Formula & Symmetry & System & Functional & Remark & Result \\
\hline
Au1 Ge1 Sc1 & P6$_3$mc, No. 186 & r²SCAN geometry & HSE06 + Boltzmann transport with a constant mean free path & the same calculation in r2SCAN missed its lab check; its Fermi surface is small, so slight doping could change this greatly; a component's sign depends on the scattering that is assumed & ordinary R$_H$ (B ∥ a, B → 0, 295 K) -71.8 ×10⁻¹⁰ m³/C; normal Hall coefficient at 295 K in a weak magnetic field parallel to c (negative for n-type conduction) 109 ×10⁻¹⁰ m³/C; 295 K ordinary Hall coeff. (low field, avg. over directions, − for electrons, + for holes) -11.6 ×10⁻¹⁰ m³/C \\
a-InGaZnO$_4$ (cooling rate 270 K/ps) & - & Ga atom (bonded to 5 O; 3.64 Å from the defect) at an O vacancy holding two H (charge +2; as one H on metal and a hydroxyl; the missing O was bonded to 2 Ga and 1 Zn; nearest metals Ga at 1.8 Å, Zn at 1.9 Å, Ga at 2.4 Å, In at 2.8 Å and Zn at 3.6 Å) & r²SCAN & not checked against measurements; a learned potential made the glass; includes a lasting rearrangement of the glass; without the cell's charged background, about 0.2 eV higher per unit of positive charge; with the core hole its sign may differ & initial-state contribution to the Ga 1s binding energy shift from the average over Ga atoms in the defect-free film -0.02 eV; initial-state Ga 1s core-level shift (CLS) from the same atom's binding energy in the pristine structure 0.05 eV \\
a single W adatom on one layer of pseudomorphic Pt on Ru(0001) & - & - & transition-state theory on RPBE & not checked against measurements; the added element's arrangement is assumed; the prefactor is assumed, and may be tenfold off & exchange rate per path with a surface atom at 25 °C 0.22 s⁻¹; exchange rate per path with a surface atom at 100 °C 140 s⁻¹; exchange rate per path with a surface atom at 250 °C 230000 s⁻¹; exchange rate per path with a surface atom at 400 °C 1.5e+07 s⁻¹ \\
adsorbate-free CoSi$_2$(111) cut to expose an intact Si-Co-Si sandwich layer & - & C atom (bonded to 3 H and N; one of 8 alike) of intact adsorbed Zr(NMe2)4, coverage = 0.91/nm2 & RPBE ΔSCF on r²SCAN+rVV10 geometries & not checked against measurements & C 1s binding energy plus the adsorbate-free surface's work function, minus the 1s binding energy of C bonded to 3 H and N in gas-phase Zr(NMe2)4 -0.26 eV \\
tetragonal P42/nmc ZrO$_2$ with Ni substituting 3.12% of the cation sites and charge-compensating vacancies on 1.56% of the O sites & - & fully relaxed Zr$_{31}$NiO$_{63}$ supercell, one special quasi-random structure & HSE06 on r²SCAN+rVV10 geometries & the same calculation in r2SCAN+rVV10 missed its lab check & energy difference from the polar Pca2_1 phase, E − E(Pca2_1) 24.8 meV per formula unit \\
gaseous SnF3Br & - & name: bromotrifluorotin & binary-encounter-Bethe (BEB) theory on Hartree-Fock orbitals with an ωB97M-V threshold & not checked against measurements & electron-impact total ionization cross section (TICS) at 200 eV 7.47 Å²; electron-impact total ionization cross section (TICS) at 500 eV 4.68 Å²; electron-impact total ionization cross section (TICS) at 1000 eV 2.92 Å² \\
α-cristobalite SiO2(101) with 4.9 single silanols per nm² & - & reaction O-H* + Si(nPr)(OMe)3 → O-Si(nPr)(OMe)2* + MeOH (first ligand exchange), 1.63 nm² cell & RPBE//r²SCAN+rVV10 & not checked against measurements & adsorption energy before reaction, E(adsorbed) − E(separated) -0.08 eV; ΔE$_{rxn}$ from the separated reactants to the separated products -0.11 eV; E(separated products, best site found) − E(separated reactants) 0.00 eV; reaction energy to the adsorbed product state, referenced to the separated reactants, before desorption -0.07 eV; product desorption energy -0.04 eV \\
gas-phase reaction ZnCl(StBu) → ZnCl(SH) + Me2C=CH2 & - & - & PBE0-D3(BJ) & - & imaginary frequency of the transition state (absolute value) 946 cm^-1; interatomic distance between carbon and hydrogen in the transition state, for the bond that breaks 1.195 Å; interatomic distance between sulfur and carbon in the transition state, for the bond that breaks 2.902 Å; forming S-H bond length in the transition state 1.987 Å \\